- SnCl₄ on clean Co(0001), coverage 1.19 per nm², reacted: split into Sn (on Co) and 4 × Cl (on Co), 4 Sn-Cl bonds opened: r2SCAN+rVV10 length of the shortest adsorbate-to-surface Sn-Co bond 2.53 Å, length of the shortest adsorbate-to-surface Cl-Co bond 2.31 Å